First-principles data

1. HgZnSi2As4 (I-4, no. 82): r2SCAN+rVV10 rigidity modulus 41 GPa, Young's modulus E 105 GPa
2. Lu5Bi3S12 (C2): r2SCAN+rVV10 atomic volume 25 Å3/atom
3. ordered In0.2Ga0.8As(20-1) surface (P2_1, no. 4): r2SCAN+rVV10 surface energy 0.7 J/m²
4. W3Ni4Pt2 (P2_1/m, no. 11): r2SCAN meta-GGA atomic volume 13 Å3/atom
5. LiBeAlSi3As6 (P2_1, no. 4): derived from HSE06, and from the study of doping limits (r2SCAN, against HSE06's band edges) energy span from the hole-doping limit to the electron-doping limit 0.38 eV
6. MgMo6S8 (P1, no. 1): r2SCAN meta-GGA B0 61 GPa
7. La17GdO24Cl6 (P2/m, no. 10): r2SCAN, with HSE06's ε∞ max. Gamma-point phonon frequency (incl. LO/TO splitting) 605 cm-1
8. GeAs(001) surface (C2/m, no. 12): r2SCAN meta-GGA surface energy 0.0 J/m²
9. Pt3GaGe5(100) surface (Pmn2_1, no. 31): r2SCAN meta-GGA surface energy 1.0 J/m²
10. Ba2Mg14Pt8Cu21 (R-3m, no. 166): r2SCAN meta-GGA B0 68 GPa
11. NaTlBi2Ti2O8 (P21): r2SCAN+rVV10 crystallographic density Dx 7.31 g cm⁻³, E_hull (compound itself excluded from the hull) 46 meV atom⁻¹, cohesive energy (E_coh) 5.14 eV atom⁻¹
12. HgIn4Se3 (Pmn21): r2SCAN+rVV10 magnetic moment per atom 0.0 μB/atom
13. Li2CdSnTe4 (I-42m, no. 121): HSE06 hybrid DFT theoretical band gap Eg 1.6 eV
14. IrPd2BiSbTe(010) surface (Pnma, no. 62): DFT (PBEsol) work function φ 4.6 eV
15. Ba4PtCu3 (Amm2, no. 38): r2SCAN meta-GGA theoretical band gap Eg 0.0 eV
16. CsCo20As6 (Cmmm, no. 65): r2SCAN meta-GGA (remark: the magnetic order is undecided) magnetic moment per atom 1.0 μB/atom
17. Pt5SnSi (P4/mmm, no. 123): r2SCAN meta-GGA B0 224 GPa
18. Na3Sr2NbO6 (Fddd, no. 70), neutral vacant niobium site, niobium chemical potential at its upper limit: r2SCAN meta-GGA E_f 15.6 eV
19. Ti4W8Au3 (I4/mmm): r2SCAN meta-GGA atomic volume 16 Å3/atom
20. wollastonite (CaSiO3) (P-1, no. 2): HSE06 hybrid DFT theoretical Eg (direct) 6.82 eV
21. MgRh2Pb2 (P-3m1), (0001) surface: r2SCAN meta-GGA work function φ 4.4 eV
22. FeTa2O6 (P4_2/mnm, no. 136): r2SCAN meta-GGA crystallographic density Dx 8.21 g cm⁻³, E_hull (compound itself excluded from the hull) -14 meV atom⁻¹, cohesive energy (E_coh) 6.92 eV atom⁻¹ [observed: density = 7.9 g/cm³ (tapiolite)]
23. PdO2 (Pnnm, no. 58): HSE06 hybrid DFT theoretical Eg (direct) 2.25 eV
24. SiO2 (C2/m, no. 12): HSE06 hybrid DFT theoretical band gap Eg 7.2 eV [observed: SiO2 (phase not stated): band gap = 9.0 eV (300 K)]